We ran PBE on Ga1 In5 P6 [P3m1] and found that its unit-cell parameter a is 4.159 Å and its c lattice constant is 20.39 Å.
We ran PBEsol on the (11-20) face of TlInS$_{2}$-II (film 3.8 angstroms in thickness) and found that its CBM depth below vacuum is 4.18 eV.